Computed values

LuMg(110) with a cubic TaN(100) overlayer by r2SCAN+rVV10 -> ideal work of separation 2.81 J/m², shortest nearest-neighbor distance across the interface 2.23 Å, work function difference (TaN minus LuMg) -0.859 eV
junction between Si0.09375Ge0.90625 and MgS0.6875Se0.3125, pseudomorphic on GaAs(110) by HSE06 with spin–orbit coupling (remark: this method failed a lab check: barrier for electrons) -> electron barrier from Si0.09375Ge0.90625 into MgS0.6875Se0.3125 0.407 eV
Pt(111) on Ga2O3(100) (β-gallia structure) by r2SCAN+rVV10 with HSE06 band edges -> Schottky barrier Φn 1.47 eV; vs measured: Pt on Ga2O3 (β): Schottky barrier for electrons 1.04 eV (298 K, Pt/Au contact on bulk crystal)
Pm-3m RuAl(100) on I4/mcm Hf2Ge(211) by r2SCAN+rVV10 -> ideal work of separation 5.38 J/m², shortest nearest-neighbor distance across the interface 2.31 Å, work function difference (RuAl minus Hf2Ge) 0.181 eV
YPt2(110) with a Cs(110) overlayer by r2SCAN+rVV10 -> ideal work of separation 1.02 J/m², shortest nearest-neighbor distance across the interface 3.48 Å, work function difference (Cs minus YPt2) -2.34 eV
BiSe2(10-1) with a Ta4N5(100) overlayer by r2SCAN+rVV10 (remark: this method failed a lab check: work of separation) -> ideal work of separation 2.12 J/m²
YNiBi(100) with a TiN(100) overlayer by r2SCAN+rVV10 (remark: this method failed a lab check: work of separation) -> ideal work of separation 1.66 J/m²
Cu(100) with a HgIn(01-12) overlayer, coincidence cell 2 by r2SCAN+rVV10 -> ideal work of separation 2.06 J/m², shortest nearest-neighbor distance across the interface 2.64 Å, work function difference (HgIn minus Cu) -0.544 eV